Formula; Method; Remark; E_form using CH4 gas and H2 gas as references [eV]
CH2CHCCH2 on Ru(10-15); r2SCAN+rVV10//rev-vdW-DF2; the same calculation in rev-vdW-DF2 missed its lab check; 2.74